DFT results

r²SCAN gives TiTa2O6 [No. 2] a D_calc of 8.21 g/cm^3 and a cohesive energy (E_coh) of 7.22 eV atom⁻¹. r²SCAN+rVV10 gives PtTh3Te2 [C2/m] a Λ at κ_cum/κL = 0.5 (r2SCAN phonon BTE, 300 K) of 43.6 nm and a fractional four-phonon contribution to the inverse lifetime of heat-carrying phonons at 300 K from Boltzmann transport theory at the r2SCAN level of 6.5 %. r²SCAN gives Sc5Ga2Sb2 [No. 64] a root mean square Fermi velocity of 1.78 10⁵ m/s, a plasma frequency along the a axis of 0.82 eV, an intraband plasma frequency for b-axis polarisation of 1.30 eV and an intraband plasma frequency for c-axis polarisation of 1.44 eV. r²SCAN predicts that ScTi2N2 (10-1) [No. 12] has a specific surface energy of 1.65 J/m^2.